LDA predicts that a (100)-oriented surface of orthorhombic Ge1 Si5 in No. 44 (5.8 Å film with H-terminated surfaces) (remark: doubtful: it includes the strain energy of another functional's geometry) has a surface energy referenced to the bulk and molecular H2 of 0.134 J m-2.

PBE predicts that the (10-10) surface of wurtzite SiGe in P63mc (10.1 Å film, hydrogen-capped) (remark: doubtful: it includes the strain energy of another functional's geometry) has a surface energy referenced to the bulk and molecular H2 of 0.206 J m-2.

r2SCAN gives a (10-10)-oriented surface of 4H-silicon carbide (5.4 Å film with H-terminated surfaces) a surface energy referenced to the bulk and molecular H2 of -0.013 J m-2.

PET-OMAD-S (machine-learned potential) gives a (11-20)-oriented surface of trigonal ordered Si0.5Ge0.25Sn0.25 in No. 156 (6.1 Å film with H-terminated surfaces) a surface energy referenced to the bulk and molecular H2 of 0.209 J m-2.

PBEsol predicts that a (111)-oriented surface of silicon (9.5 Å film with H-terminated surfaces) (remark: doubtful: it includes the strain energy of another functional's geometry) has a surface energy referenced to the bulk and molecular H2 of 0.147 J m-2.

rev-vdW-DF2 gives a (11-20)-oriented surface of trigonal Ge3 Si1 Sn2 in No. 156 (8.4 Å film with H-terminated surfaces) (remark: doubtful: it includes the strain energy of another functional's geometry) a surface energy referenced to the bulk and molecular H2 of 0.405 J m-2.

revTPSS predicts that a (10-10)-oriented surface of trigonal ordered Sn0.25Si0.75 in No. 164 (14.0 Å film with H-terminated surfaces) (remark: doubtful: it includes the strain energy of another functional's geometry) has a surface energy referenced to the bulk and molecular H2 of 0.043 J m-2.

r²SCAN+rVV10 predicts that the (11-20) surface of SnSi2 in P3m1 (8.3 Å film, hydrogen-capped) has a surface energy referenced to the bulk and molecular H2 of 0.248 J m-2.

LDA predicts that the (010) surface of SnSi5 in Imm2 (5.9 Å film, hydrogen-capped) (remark: doubtful: it includes the strain energy of another functional's geometry) has a surface energy referenced to the bulk and molecular H2 of 0.072 J m-2.

optB86b-vdW predicts that the (110) surface of Ge in Ia-3 (9.8 Å film, hydrogen-capped) (remark: doubtful: it includes the strain energy of another functional's geometry) has a surface energy referenced to the bulk and molecular H2 of 0.667 J m-2.

PBEsol gives a (11-20)-oriented surface of trigonal ordered Sn0.5Ge0.5 in No. 156 (6.5 Å film with H-terminated surfaces) a surface energy referenced to the bulk and molecular H2 of 0.326 J m-2.

r2SCAN gives the (100) surface of Si3GeSn2 in Imm2 (4.1 Å film, hydrogen-capped) a surface energy referenced to the bulk and molecular H2 of 0.212 J m-2.

PBEsol gives a (111)-oriented surface of diamond (carbon) (18.5 Å film with H-terminated surfaces) a surface energy referenced to the bulk and molecular H2 of -0.928 J m-2.

PBEsol gives the (010) surface of SnSi2Ge3 in Imm2 (6.1 Å film, hydrogen-capped) a surface energy referenced to the bulk and molecular H2 of 0.265 J m-2.

LDA predicts that a (110)-oriented surface of alpha-tin (4.7 Å film with H-terminated surfaces) (remark: doubtful: it includes the strain energy of another functional's geometry) has a surface energy referenced to the bulk and molecular H2 of 0.388 J m-2.

PBEsol predicts that a (11-20)-oriented surface of trigonal Ge1 Si2 in No. 156 (7.8 Å film with H-terminated surfaces) has a surface energy referenced to the bulk and molecular H2 of 0.218 J m-2.

PBEsol gives the (001) surface of GeSi3 in P2/m (6.7 Å film, hydrogen-capped) (remark: doubtful) a surface energy referenced to the bulk and molecular H2 of 0.220 J m-2.

PET-MAD-S 1.6 (machine-learned potential) gives a (11-20)-oriented surface of trigonal ordered Si0.5Sn0.5 in No. 156 (8.5 Å film with H-terminated surfaces) a surface energy referenced to the bulk and molecular H2 of 0.397 J m-2.

LDA predicts that the (110) surface of SnSiGe2 in I-42d (8.4 Å film, hydrogen-capped) has a surface energy referenced to the bulk and molecular H2 of 0.172 J m-2.

PET-MAD-S 1.6 (machine-learned potential) predicts that a (100)-oriented surface of tetragonal Ge2 Si1 in No. 119 (4.0 Å film with H-terminated surfaces) has a surface energy referenced to the bulk and molecular H2 of 0.349 J m-2.